Compound	Space group	System	Theory	Remark	Formation energy E_f [eV]
tetragonal strontium titanium trioxide	-	neutral Ti-site vacancy (V_Ti), relative to the pure elements, supercell of 40 atoms	SevenNet-0 (machine-learned potential)	-	14.2
rhombohedral Ag3Co3Sn2	R-3m	neutral Sn-site vacancy (V_Sn), relative to the pure elements, supercell of 32 atoms	PBE	-	1.9
hexagonal WAl5	P6_322	neutral Al-site vacancy (V_Al) (site 1 of 3), 48-site supercell, μ_W at the W-rich limit	r2SCAN+rVV10	doubtful: it includes the strain energy of another functional's geometry	1.7
trigonal Cu6SeS5	P3m1	neutral S-site vacancy (V_S) (site 2 of 5), relative to the pure elements, supercell of 36 atoms	PBEsol	-	1.8
trigonal Mo4STe7	P3m1	neutral Mo-site vacancy (V_Mo) (site 4 of 4), relative to the pure elements, supercell of 36 atoms	LDA	doubtful: it includes the strain energy of another functional's geometry	3.4
rhombohedral InAlS3	R-3	neutral Al-site vacancy (V_Al), relative to the pure elements, supercell of 30 atoms	LDA	doubtful: it includes the strain energy of another functional's geometry	5.0
tsumoite (bismuth monotelluride)	-	neutral Te-site vacancy (V_Te) (site 2 of 3), 36-site supercell, μ_Bi at the Bi-rich limit	PBE+D3	doubtful: it includes the strain energy of another functional's geometry	1.4
triclinic AlIn5P2As3Sb	P1	neutral P-site vacancy (V_P) (next to 4 In), relative to the pure elements, supercell of 36 atoms	PBEsol	doubtful: it includes the strain energy of another functional's geometry	2.1